DFT results

When the recoil ejection of N from the surface of β-phase Si3N4(10-10) functionalized with 4.5 NH2 nm⁻² and 4.5 NH nm⁻² (1.32 nm² slab at 0 K, N launched at 17.59 eV along the outward normal from 2.70 Å below the top atom, 3 bonds to substrate Si, single run) is calculated with r2SCAN molecular dynamics, the atomic-sphere-projected spin magnetic moment of the nitrogen at 3.53 fs into the trajectory is 0.00 μB, the atomic-sphere-projected spin magnetic moment of the nitrogen at 7.42 fs into the trajectory is 0.00 μB, the atomic-sphere-projected spin magnetic moment of the nitrogen at 11.32 fs into the trajectory is 0.00 μB, the atomic-sphere-projected spin magnetic moment of the nitrogen at 17.73 fs into the trajectory is 1.10 μB, the atomic-sphere-projected spin magnetic moment of the nitrogen at 26.86 fs into the trajectory is 1.48 μB and the atomic-sphere-projected spin magnetic moment of the nitrogen at 37.25 fs into the trajectory is 1.72 μB.